Computed values

Compound	Space group	Case	Theory	N(E) within ~0.4 eV of E_F [states/eV per atom]
1T-TiSe2	P-3m1, no. 164	arsenic-on-titanium substitution, site fraction 1/9	DFT-HSE06	0.206
AgPd3La2P4	P-4m2, no. 115	arsenic-on-phosphorus substitution (site 3 of 3), 25% As doping	DFT-r2SCAN	0.331